{"formula": "trigonal CrTiTaN₃", "sg": "P3m1", "xc": "PBE", "remark": "doubtful", "volume [A^3/atom]": 9.6}
{"formula": "hexagonal niobium arsenide", "sg": "P6₃mc", "xc": "PW91", "average Fermi velocity [10⁵ m/s]": 1.978}